1. LuAg2 (I4/mmm): PET-OMAD-S (machine-learned potential) (remark: without LO-TO splitting) top zone-centre optical mode 137 cm⁻¹